clean Mo(100) surface, recoil ejection of Mo from the surface, 0.79 nm² cell at 0 K, one run after an energy transfer of 6.766 eV knocks the outermost Mo outward along the normal, initially 9 Mo–Mo bonds to the surface by r²SCAN molecular dynamics => normal kinetic energy of the Mo atom at 15.36 fs 5.59 eV, normal kinetic energy of the Mo atom at 32.39 fs 4.26 eV, normal kinetic energy of the Mo atom at 48.56 fs 3.27 eV, normal kinetic energy of the Mo atom at 71.17 fs 2.29 eV, normal kinetic energy of the Mo atom at 98.31 fs 1.53 eV, normal kinetic energy of the Mo atom at 125.39 fs 1.07 eV